DFT results

Crystal, Case, Theory, Remark, Result
a-Al2O3 slab with 7.2 surface OH per nm², "SiH3Cl adsorbed, 1.11 nm² cell", transition-state theory on r2SCAN+rVV10, not checked against measurements; includes a surface proton's move; one patch of a glass that a learned potential made; the slab has a lower form, Arrhenius activation energy of molecular desorption (250 °C) 0.91 eV; log10 of the prefactor of molecular desorption in s⁻¹ (250 °C) 17.0; log10 of the rate constant of molecular desorption in s⁻¹ (150 °C) 6.2; log10 of the rate constant of molecular desorption in s⁻¹ (250 °C) 8.3; log10 of the rate constant of molecular desorption in s⁻¹ (350 °C) 9.6; log10 of the rate constant of molecular desorption in s⁻¹ (450 °C) 10.6
clean Mo(110), "MoO2Cl2 adsorbed on a full inhibitor layer of 3-hexyne (bound by hexyne → C6H9* + ½ H2; 3.3 per nm²), less one molecule per cell,, 1.54 nm² cell", transition-state theory on optB88-vdW//r2SCAN+rVV10, not checked against measurements; with estimated vibrations, Arrhenius activation energy of molecular desorption (400 °C) 3.98 eV; log10 of the rate constant of molecular desorption in s⁻¹ (250 °C) -20.2; log10 of the rate constant of molecular desorption in s⁻¹ (400 °C) -11.6; log10 of the rate constant of molecular desorption in s⁻¹ (550 °C) -6.2
amorphous Si3N4 with 4.3 NH2 and 4.3 NH per 100 Å² of surface, "dimethylbis(methylcyclopentadienyl)hafnium adsorbed on a full inhibitor layer of acetylacetone (enol) (bound by Hacac + NH2* → C5H7O2* + NH3; 3.4 per nm²), less one molecule per cell,, 1.16 nm² cell", transition-state theory on ωB97M-V//r2SCAN+rVV10, not checked against measurements; one patch of a glass that a learned potential made; the slab has a lower form; with estimated vibrations, Arrhenius activation energy of molecular desorption (250 °C) 0.94 eV; log10 of the rate constant of molecular desorption in s⁻¹ (150 °C) 7.2; log10 of the rate constant of molecular desorption in s⁻¹ (250 °C) 9.3; log10 of the rate constant of molecular desorption in s⁻¹ (350 °C) 10.8
amorphous SiO2 with 4.1 OH per nm², "2,2,6,6-tetramethyl-3,5-heptanedione (enol) adsorbed, 1.45 nm² cell", transition-state theory on optB88-vdW//r2SCAN+rVV10, not checked against measurements; one patch of a glass that a learned potential made; the slab has a lower form, Arrhenius activation energy of molecular desorption (250 °C) 1.40 eV; log10 of the rate constant of molecular desorption in s⁻¹ (150 °C) 1.7; log10 of the rate constant of molecular desorption in s⁻¹ (250 °C) 5.0; log10 of the rate constant of molecular desorption in s⁻¹ (350 °C) 7.1; log10 of the rate constant of molecular desorption in s⁻¹ (450 °C) 8.7
Cu2O(100) with 5.6 bridging OH per nm² (a model of copper's native oxide), "HfCl4 adsorbed on a full inhibitor layer of ethanol (bound by EtOH + OH* → C2H5O* + H2O; 5.6 per nm²), less one molecule per cell,, 1.43 nm² cell", transition-state theory on rev-vdW-DF2//r2SCAN+rVV10, not checked against measurements; with estimated vibrations, Arrhenius activation energy of molecular desorption (250 °C) 0.65 eV; log10 of the rate constant of molecular desorption in s⁻¹ (150 °C) 9.7; log10 of the rate constant of molecular desorption in s⁻¹ (250 °C) 11.2; log10 of the rate constant of molecular desorption in s⁻¹ (350 °C) 12.2
a-HfO2 slab with 6.7 surface OH per nm², "SnCl4 adsorbed, 1.19 nm² cell", transition-state theory on rev-vdW-DF2//r2SCAN+rVV10, not checked against measurements; one patch of a glass that a learned potential made, Arrhenius activation energy of molecular desorption (250 °C) 1.63 eV; log10 of the rate constant of molecular desorption in s⁻¹ (150 °C) -1.5; log10 of the rate constant of molecular desorption in s⁻¹ (250 °C) 2.2; log10 of the rate constant of molecular desorption in s⁻¹ (350 °C) 4.7; log10 of the rate constant of molecular desorption in s⁻¹ (450 °C) 6.5
NH-terminated TiN(111) (a full NH monolayer on the sites of the next N layer), "MoCl5 adsorbed, 0.93 nm² cell", transition-state theory on r2SCAN+rVV10, not checked against measurements; crowded by its periodic images; the adsorbed molecule is an ion, Arrhenius activation energy of molecular desorption (250 °C) 2.35 eV; log10 of the prefactor of molecular desorption in s⁻¹ (250 °C) 16.8; log10 of the rate constant of molecular desorption in s⁻¹ (150 °C) -11.2; log10 of the rate constant of molecular desorption in s⁻¹ (250 °C) -5.8; log10 of the rate constant of molecular desorption in s⁻¹ (350 °C) -2.2; log10 of the rate constant of molecular desorption in s⁻¹ (450 °C) 0.4
clean Ru(0001), "tricarbonyl(trimethylenemethane)ruthenium adsorbed on a full inhibitor layer of iodoethane (bound by EtI → C2H4* + I* + ½ H2; 2.5 per nm²), 1.57 nm² cell", transition-state theory on optB88-vdW//r2SCAN+rVV10, not checked against measurements; with estimated vibrations, Arrhenius activation energy of molecular desorption (250 °C) 0.61 eV; log10 of the rate constant of molecular desorption in s⁻¹ (150 °C) 10.3; log10 of the rate constant of molecular desorption in s⁻¹ (250 °C) 11.7; log10 of the rate constant of molecular desorption in s⁻¹ (350 °C) 12.6
clean W(110), "tetrakis(ethylmethylamido)hafnium adsorbed on a full inhibitor layer of acetylacetone (enol) (bound by Hacac → C5H7O2* + ½ H2; 2.7 per nm²), less one molecule per cell,, 1.48 nm² cell", transition-state theory on r2SCAN+rVV10, not checked against measurements; with estimated vibrations, Arrhenius activation energy of molecular desorption (250 °C) 0.96 eV; log10 of the prefactor of molecular desorption in s⁻¹ (250 °C) 20.4; log10 of the rate constant of molecular desorption in s⁻¹ (150 °C) 9.0; log10 of the rate constant of molecular desorption in s⁻¹ (250 °C) 11.2; log10 of the rate constant of molecular desorption in s⁻¹ (350 °C) 12.7
Si(100) (2×1) reconstructed surface with every dimer atom capped by one H, "MoCl5 adsorbed on a full inhibitor layer of butylphosphonic acid (bound by BuPO3H2 + H* → PC4H10O3* + H2; 5.1 per nm²), 1.18 nm² cell", transition-state theory on HSE06-D3(BJ)//r2SCAN+rVV10, not checked against measurements; its electronic state is in doubt; with estimated vibrations, Arrhenius activation energy of molecular desorption (400 °C) 0.54 eV; log10 of the rate constant of molecular desorption in s⁻¹ (250 °C) 11.3; log10 of the rate constant of molecular desorption in s⁻¹ (400 °C) 12.5; log10 of the rate constant of molecular desorption in s⁻¹ (550 °C) 13.2
"amorphous Ta2O5 with 4.7 OH per nm², carrying the product of O-H* + Ru(dmbd)(CO)3 → O-Ru(CO)3(dmbd·H)*", "H2 adsorbed, 1.27 nm² cell", transition-state theory on r2SCAN+rVV10, not checked against measurements; one patch of a glass that a learned potential made; the precursor's own reaction is doubtful; the slab has a lower form, Arrhenius activation energy of molecular desorption (250 °C) 0.02 eV; log10 of the prefactor of molecular desorption in s⁻¹ (250 °C) 12.6; log10 of the rate constant of molecular desorption in s⁻¹ (150 °C) 12.4; log10 of the rate constant of molecular desorption in s⁻¹ (250 °C) 12.4; log10 of the rate constant of molecular desorption in s⁻¹ (350 °C) 12.5; log10 of the rate constant of molecular desorption in s⁻¹ (450 °C) 12.5